DFT results

When Ba3RhC3N3 (P63/m, hexagonal) (under uniaxial strain of +1.6% in the [11-20] direction) is calculated with mBEEF, the CBM effective mass is 0.74 mₑ.

We ran WC on LiZrRhSi (F-43m, cubic) and found that its CBM effective mass is 0.45 mₑ.